Computed values

Task: estimate the DD-r²SCANH with spin-orbit coupling result for zinc-blende GeSi.
Answer: computed band gap 1.03 eV
Experimentally, Si0.5Ge0.5 (alloy, amorphous) has an optical gap of 1.45 eV (film, hydrogenated a-Si,Ge:H, about 50 at.% Ge, glow discharge, Tauc plot).

Task: estimate the derived from HSE06, and from the Bethe-Salpeter equation (on r²SCAN's bands, from G0W0's gap), with any spin-orbit correction result for CaHf(AsO4)2 [C2/m].
Answer: photon energy of the first bright exciton, with its try's spin-orbit shift 5.85 eV

Q: What does DFT (r2SCAN) give for Y3MgIn2 [P-3m1]?
A: The bulk modulus is 58 GPa.

Task: estimate the DFT (r2SCAN) result for CrBa$_{3}$S$_{5}$ [P6$_{3}$/mcm].
Answer: width of the clear window above the lowest plasmon 0.07 eV, width of the hyperbolic range of photon energy 1.26 eV, chroma C* 4, lightness L* 52, redness a* -4 and yellowness b* -2

Q: What does anisotropic Eliashberg theory in PBEsol give for ZnPdZr$_{6}$ [Pm$\bar{3}$]?
A: The superconducting temperature by anisotropic Eliashberg theory is 7.7 K.

Task: estimate the DFT (r2SCAN) result for BaMgF4 [Cmc21].
Answer: static dielectric constant 10.6
Experiment gives BaMgF4 (Cmc21) a static permittivity of 10 (film).

Q: What does hybrid DFT (HSE06) give for zinc diarsenide [P2$_{1}$/c]?
A: The lattice thermal conductivity along a at 300 K by the Boltzmann equation in HSE06 is 9.42 W/(m K), the lattice thermal conductivity along b at 300 K by the Boltzmann equation in HSE06 is 9.47 W/(m K), the lattice thermal conductivity along c at 300 K by the Boltzmann equation in HSE06 is 11.99 W/(m K), the free path beyond which half of the heat is carried at 300 K by the Boltzmann equation in HSE06 is 226.0 nm, the mean lattice thermal conductivity with one isotope of each element at 300 K by the Boltzmann equation in HSE06 is 10.36 W/(m K) and the share of the heat-carrying phonons' scattering that is by four-phonon collisions at 300 K by the Boltzmann equation in HSE06 is 6.5 %.

Task: estimate the Boltzmann equation in r²SCAN+rVV10 result for Ge$_{5}$Te$_{6}$ [R$\bar{3}$m] (remark: without scattering by electrons; metallic, and in good metals electrons carry most of the heat; the lattice part leaves out scattering by electrons, so may be too high).
Answer: electronic thermal conductivity by Wiedemann Franz at 300 K (r2SCAN) 6.90 W/(m K) and mean lattice thermal conductivity at 300 K by the Boltzmann equation in r2SCAN 1.80 W/(m K)